Calculated properties

chlorine-passivated Si(100)-2×1 surface with one chlorine atom on each dimer atom, etch step (*Si)2(*SiCl)SiCl + HCl(g) → (*Si)2SiCl2 + *SiHCl (HCl breaking the Si-Si dimer bond; biaxially strained by +2%), cell area 1.23 nm²; HSE06-D3(BJ)//r2SCAN+rVV10 (remark: r2SCAN+rVV10 missed its lab check on barriers; a lower path may exist); reaction barrier measured from the adsorbed initial state: 1.75 eV; ETS (relative to separated reactants): 1.59 eV; energy barrier for the reverse reaction: 1.91 eV; effective barrier (largest energy rise from an earlier to a later state along the pathway): 1.75 eV
amorphous SiO2 with 4.1 OH per nm², reaction O-H* + (O)2GaMe* → (O)3Ga* + CH4 (later ligand exchange; following O-H* + GaMe3 → O-GaMe2* + CH4 and then O-H* + O-GaMe2* → (O)2GaMe* + CH4; the grafted Ga is bonded to two O of the surface), 1.45 nm² cell; ωB97M-V//r2SCAN+rVV10 (remark: r2SCAN+rVV10 missed its lab check on barriers; may be largely strain; one patch of a glass that a learned potential made); Ea: 2.49 eV; reverse barrier from the adsorbed products: 1.26 eV
H/Si(001)-(2×1), H-covered everywhere but the reaction site, reaction SiH3* + H* → SiH2* + H2(g) (elimination from an adsorbed fragment; the group's H leaves with the other site's H, and its Si atom bonds to that site) at neighbouring atoms of two dimers in one row (Ge-SiH3 and Ge-H), 2.36 nm² supercell; HSE06-D3(BJ)//r2SCAN+rVV10 (remark: not checked against measurements); Ea: 2.48 eV; reverse barrier from the adsorbed products: 1.46 eV
amorphous InGaZnO4 with an areal OH density of 6.9 groups/nm², reaction O-H* + O-SiH2(NEt2)* → (O)2SiH2* + HNEt2 (later ligand exchange; following O-H* + SiH2(NEt2)2 → O-SiH2(NEt2)* + HNEt2; the grafted Si is bonded to one O of the surface), 1.16 nm² supercell; ωB97M-V//r2SCAN+rVV10 (remark: r2SCAN+rVV10 missed its lab check on barriers; may be largely strain; one patch of a glass that a learned potential made); Ea: 0.87 eV; reverse barrier from the adsorbed products: 0.15 eV; overall reaction barrier, maximum energy rise from any state to a subsequent state, including product desorption: 1.65 eV
a-HfO2 slab with 6.7 surface OH per nm², reaction O-H* + GeH4 → O-GeH3* + H2, surface cell area 1.19 nm²; rev-vdW-DF2//r2SCAN+rVV10 (remark: r2SCAN+rVV10 missed its lab check on barriers; one patch of a glass that a learned potential made); energy barrier with respect to the adsorbed state: 1.51 eV; apparent activation energy relative to the separated reactants: 1.19 eV
β-Si3N4(0001) terminated with 6.0 NH2/nm² and 6.0 NH/nm², etch step (*N)2SiF2 + H(g) → (*N)SiF2• + *NH (H• breaking the Si-N back bond, from the N side; once the site has reacted with 1 HF; the site also has a dative bond to *NH2), 1.50 nm² supercell; RPBE//r2SCAN+rVV10 (remark: r2SCAN+rVV10 missed its lab check on barriers; semilocal DFT tends to lower or remove radicals' barriers); reaction barrier with respect to the adsorbed reactant: 0.45 eV; ETS relative to the separated reactants: 0.67 eV; overall activation energy, taken as the largest climb from any state to a later one: 0.67 eV
W(110), with half a layer of O in threefold hollows (2×1), reaction BuSH → SBu* + H* (by S-H scission, on the surface's metal atoms; BuSH = butanethiol), 1.13 nm² cell; RPBE//r2SCAN+rVV10 (remark: r2SCAN+rVV10 missed its lab check on barriers); energy barrier with respect to the adsorbed state: 0.41 eV; apparent activation energy relative to the separated reactants: 0.44 eV
a-Al2O3 slab with 7.2 surface OH per nm², reaction SiMe3(NMe2) → SiMe3* + NMe2* (SiMe3(NMe2) = (dimethylamino)trimethylsilane), surface cell area 1.11 nm²; optB88-vdW//r2SCAN+rVV10 (remark: r2SCAN+rVV10 missed its lab check on barriers; one patch of a glass that a learned potential made; the slab has a lower form); energy barrier with respect to the adsorbed state: 1.31 eV; apparent activation energy relative to the separated reactants: 0.04 eV
otherwise H-covered diamond(111), reaction CH3* → CH2* + H* (decomposition of an adsorbed fragment; the group's H moves to a surface C atom that is two bonds from its site) at two neighbouring top atoms (C-CH3 and bare C), cell area 0.88 nm²; HSE06-D3(BJ)//r2SCAN+rVV10 (remark: r2SCAN+rVV10 missed its lab check on barriers); Ea: 1.26 eV; backward energy barrier: 1.23 eV
TiN(111) terminated by a full O overlayer where the next N plane would sit, with one H per three O, reaction O-H* + MoCl5 → O-MoCl4* + HCl at a full inhibitor layer of trimethoxy(propyl)silane (bound by Si(nPr)(OMe)3 + H* → SiC5H13O2* + CH4O; 1.8 per nm²), less one molecule per cell,, surface cell area 1.62 nm²; optB88-vdW//r2SCAN+rVV10 (remark: not checked against measurements; the adsorbed precursor is ionized, so this holds only at about one per cell); energy barrier with respect to the adsorbed state: 0.79 eV
hydroxylated m-ZrO2(-111) slab carrying 4.5 bridging OH per nm², reaction C3H9OSi* + H2 → C3H10OSi + H* at a full inhibitor layer of (dimethylamino)trimethylsilane (bound by SiMe3(NMe2) + H* → SiC3H9* + C2H7N; 3.0 per nm²), surface cell area 1.33 nm²; ωB97M-V//r2SCAN+rVV10 (remark: r2SCAN+rVV10 missed its lab check on layers' densities and losses; a higher saddle may lie on the way; a lower path may exist); energy barrier with respect to the adsorbed state: 1.26 eV; apparent activation energy relative to the separated reactants: 1.21 eV
clean (001)-oriented slab of monoclinic WO3, etch step NF3(g) → 2 F (each on 1 W) + NF (on 1 O) (NF3 breaking its N-F bond), 1.08 nm² supercell; ωB97M-V//r2SCAN+rVV10 (remark: not checked against measurements); reaction barrier with respect to the adsorbed reactant: 1.35 eV; ETS relative to the separated reactants: 0.88 eV; energy barrier for the back reaction: 2.91 eV; overall activation energy, taken as the largest climb from any state to a later one: 1.35 eV
H/Ge(001)-(2×1), H-covered everywhere but the reaction site, reaction Si3H8(g) → SiH(SiH3)2* + H* (dissociative adsorption) at the two atoms of one dimer (bare Ge and bare Ge), 2.56 nm² supercell; r2SCAN+rVV10 (remark: this method missed its lab check on barriers); activation energy with respect to the adsorbed reactant: 0.51 eV; TS energy vs. separated reactants: -0.08 eV; activation energy for the back reaction: 1.93 eV; overall reaction barrier, maximum energy rise from any state to a subsequent state: 0.51 eV
clean AlN(11-20), reaction In (adatom) + Al (top layer) → In (top layer) + Al (adatom) (an adatom's exchange into the top layer), 1.07 nm² cell; r2SCAN+rVV10 (remark: not checked against measurements); energy barrier measured from an intermediate: 3.39 eV; reverse barrier height with respect to an intermediate: 0.35 eV
bare Ru(0001) slab, reaction Ru(C6H6)(chd) → C12H13Ru* + H* (by C-H scission; Ru(C6H6)(chd) = (benzene)(1,3-cyclohexadiene)ruthenium), surface cell area 1.01 nm²; rev-vdW-DF2//r2SCAN+rVV10 (remark: r2SCAN+rVV10 missed its lab check on barriers; crowded by its periodic images; the adsorbed molecule has a nearly broken bond); energy barrier with respect to the adsorbed state: 0.81 eV
native copper oxide modeled as Cu2O(100) with 5.6 bridging OH nm⁻², reaction O-H* + CoCp(CO)2 → O-Co(CO)2* + CpH (CoCp(CO)2 = dicarbonyl(cyclopentadienyl)cobalt), surface cell area 1.43 nm²; r2SCAN+rVV10 (remark: this method missed its lab check on barriers; its electronic state is in doubt); energy barrier with respect to the adsorbed state: 1.53 eV; apparent activation energy relative to the separated reactants: 0.74 eV
clean C54-TiSi2(001), reaction Mo(NMe2)4 → C8H23MoN4* + H* (by C-H scission; Mo(NMe2)4 = tetrakis(dimethylamido)molybdenum), surface cell area 1.57 nm²; RPBE//r2SCAN+rVV10 (remark: r2SCAN+rVV10 missed its lab check on barriers; other bonds change too; the slab has a lower form); energy barrier with respect to the adsorbed state: 0.78 eV; apparent activation energy relative to the separated reactants: -0.14 eV
a-TiO2 slab with 4.1 surface OH per nm², reaction O-H* + HfI4 → O-HfI3* + HI, surface cell area 1.46 nm²; ωB97M-V//r2SCAN+rVV10 (remark: r2SCAN+rVV10 missed its lab check on barriers; one patch of a glass that a learned potential made); energy barrier with respect to the adsorbed state: 0.77 eV; apparent activation energy relative to the separated reactants: -1.67 eV
amorphous Ta2O5 with 4.7 OH per nm², reaction [C6H5N]H* + Ru(EtCp)2 → [C6H5N]Ru(EtCp)* + EtCpH (Ru(EtCp)2 = bis(ethylcyclopentadienyl)ruthenium) at a full inhibitor layer of aniline (bound by aniline + OH* → C6H6N* + H2O; 3.9 per nm²), less one molecule per cell,, 1.27 nm² cell; optB88-vdW//r2SCAN+rVV10 (remark: not checked against measurements; crowded by its periodic images; one patch of a glass that a learned potential made; the slab has a lower form); energy barrier with respect to the adsorbed state: 2.64 eV
hydroxylated β-Ga2O3(010), with 5.8 terminal OH and 5.8 bridging OH per nm², reaction O-H* + GaEt3 → O-GaEt2* + C2H6 (first ligand exchange), 1.37 nm² cell; HSE06-D3(BJ)//r2SCAN+rVV10 (remark: r2SCAN+rVV10 missed its lab check on barriers; a lower path may exist); activation energy with respect to the adsorbed reactant: 0.78 eV; TS energy vs. separated reactants: -0.48 eV; reverse barrier from the adsorbed products: 1.52 eV; overall reaction barrier, maximum energy rise from any state to a subsequent state, including product desorption: 0.78 eV